compound & system & theory & remark & result \\
\hline
α-cristobalite SiO2(101) with 4.9 single silanols per nm² & reaction O-HfCl3* + HCOOH → O-HfCl2(O2CH)* + HCl (co-reactant's ligand exchange; following O-H* + HfCl4 → O-HfCl3* + HCl; the grafted Hf is bonded to one O and one OH of the surface), 1.63 nm² cell & HSE06-D3(BJ)//r²SCAN+rVV10 & not checked against measurements & E_ads of the unreacted molecule (negative = bound) -1.01 eV; reaction energy ΔE, separated reactants → separated products 0.09 eV; ΔE_rxn from the separated reactants to the separated products, at the most favourable site found -0.05 eV; reaction energy to the adsorbed product state, referenced to the separated reactants, before desorption -0.12 eV; ΔE_des of the gaseous product 0.22 eV \\
4H-carborundum & silicon–carbon divacancy, 4H polytype, charge +1, spin 3/2, on the hexagonal site of C and the hexagonal site of Si, about C3v symmetry, nucleus: Si with 3 C at 1.86 to 1.87 Å, 3.27 Å from the atom with the most spin, mean of 3 alike & r²SCAN on HSE06 geometries & a state with opposed spins is lower; not HSE06's ground state & local spin population from Voronoi analysis 0.013 electrons \\
the Si vacancy on Lu/Si-terminated CrB-type LuSi(001) & ideal cut & r²SCAN + transition-state theory with r²SCAN vibrations & this method missed its lab check on pure metals' adatoms; may include the magnetism of the slab's underside; uses lower magnetic states in which it wasn't relaxed; this ideal face wouldn't be stable in equilibrium & log10 of the surface-defect hopping diffusivity in cm²/s at 300 °C, transverse to [100] -20.9; log10 of the surface mass-transport diffusivity δD (cm³/s) at 100 °C across [100], stoichiometric crystal -53.3; log10 of the surface mass-transport diffusivity δD (cm³/s) at 300 °C across [100], stoichiometric crystal -37.8; log10 of the surface mass-transport diffusivity δD (cm³/s) at 400 °C across [100], stoichiometric crystal -33.5 \\
bare (100) face of TiN & F atom (bonded to Ti of the surface; one of 3 alike) of reacted ClF3 (split into Cl (on Ti) and 3 × F (on Ti)), θ = 0.86 nm⁻² & PBEsol ΔSCF on r²SCAN+rVV10 geometries & not checked against measurements; other products may be lower & core-level shift (CLS) of F 1s, after addition of the surface's pre-adsorption work function, with respect to the mean over the distinct F atoms bound to Cl in the free ClF3 molecule -6.38 eV \\